Simulation summary

Calculations on ZnCdMgSe<sub>3</sub> (space group P6<sub>3</sub>mc, no. 186) with TASK yield an onset of strong absorption (10 per μm) of 3.910 eV, a reflectance at 589 nm of 14.52 %, a refractive index at 589 nm of 2.231, an extinction coefficient at 589 nm of 0.000, a refractive index at 193 nm of 2.255 and an extinction coefficient at 193 nm of 1.225. Calculations on NdCuIn₃ (space group I4mm, #107) with mBEEF yield a net magnetic moment of 0.7 μB/atom. Calculations on Ag2CoSiTe4 (space group I-42m) with mBEEF yield a density of states within about 0.2 eV of the Fermi level of 0.210 states/eV per atom, a spin polarisation near the Fermi level of -88.26 % and a largest spin moment on one atom of 2.292 μB. With DFT (r2SCAN), we obtain for Na5H4F (space group R-3m) a formation energy of -0.8 eV/atom. In the lab, unstrained Zn2SiO4 (willemite, R-3) shows a band gap of 5.4 eV. Calculations on Zn2SiO4 (space group I-42d) (-3% uniaxial strain along [001]) with HSE06@PBE yield a calculated smallest direct gap of 4.784 eV. Calculations on Mg2Hf2Sc (space group I4/mmm) (on the lattice of Mg2Hf2Ti) with DFT (r2SCAN) yield a density of states within about 0.2 eV of the Fermi level of 0.982 states/eV per atom. Calculations on PbFe<sub>2</sub>La (space group P6<sub>3</sub>/mmc, no. 194) with DFT (PBEsol) yield a lowest optical phonon at the zone centre (negative if imaginary) of -56.34 cm⁻¹. With DFT (r2SCAN), we obtain for AuSn<sub>3</sub>Nb<sub>8</sub>C<sub>4</sub> (space group Imm2, no. 44) (at a pressure of 1.5 GPa) a volume of 16 Å³/atom. Calculations on CuRuTa2 (space group P4/mmm) with vdW-DF-cx yield a density of states within about 0.4 eV of the Fermi level of 0.886 states/eV per atom. With DFT-LDA, we obtain for BiTe2I4 (space group P-1) a formation energy of -0.5 eV/atom. Calculations on Co<sub>2</sub>Sc<sub>4</sub>Li (space group R-3m, no. 166) (in the unit cell of LiSc<sub>4</sub>Ir<sub>2</sub>) with rVV10 yield a density of states within about 0.2 eV of the Fermi level of 0.959 states/eV per atom. With PET-MAD-S 1.6 (machine-learned potential), we obtain for Ti3WCu2 (space group P4/mmm) a volume of 15 Å³/atom. With AM05, we obtain for InLaS<sub>2</sub> (space group R-3m, no. 166) a mean electron effective mass of 1.31 m_e. Calculations on Sn<sub>4</sub>Ni<sub>4</sub>Y<sub>3</sub> (space group Immm, no. 71) with DFT (PBEsol) yield an elastic Debye temperature of 308.5 K. Calculations on MgCd3Se4 (space group C2/m) (+3% uniaxial strain along [100], other dimensions held) with hybrid DFT (HSE06) yield a mean distance to the nearest neighbour of 2.816 Å, a shortest distance from Cd to its first shell of neighbours of 2.831 Å and a longest distance from Cd to its first shell of neighbours of 2.882 Å. Calculations on NiSrO<sub>3</sub> (space group P6<sub>3</sub>mc, no. 186) with DFT (r2SCAN) yield a volume of 12 Å³/atom. Calculations on Mo2ZnC (space group R-3m) with SevenNet-0 (machine-learned potential) yield a volume of 13 Å³/atom. With HSE12, we obtain for TaCo2B4 (space group Immm) a calculated band gap of 0.0 eV. Calculations on TiMgN<sub>2</sub> (space group I-42d, no. 122) with DFT (PBEsol) (remark: doubtful) yield a hole mass (harmonic mean over directions) of 2.116 m_e. Calculations on Al<sub>3</sub>CuAg<sub>2</sub>Mo<sub>2</sub> (space group P4mm, no. 99) with PET-OMat-S (machine-learned potential) yield a formation energy of 0.1 eV/atom. Calculations on Ca<sub>7</sub>Sb<sub>3</sub>O<sub>2</sub> (space group I4/mmm, no. 139) with hybrid DFT (HSE06) yield a calculated band gap of 0.0 eV. Calculations on Ru<sub>6</sub>TiGe<sub>6</sub> (space group P6/mmm, no. 191) with PET-OMat-S (machine-learned potential) yield a lowest optical phonon at the zone centre (negative if imaginary) of -159.9 cm⁻¹. Calculations on LaNa2BiS4 (space group P-1) with LAK yield a calculated band gap of 3.0 eV. Calculations on Ni<sub>17</sub>La<sub>2</sub> (space group R-3m, no. 166) with PET-OMat-S (machine-learned potential) (remark: without LO-TO splitting) yield a highest zone-center phonon frequency of 321 cm-1.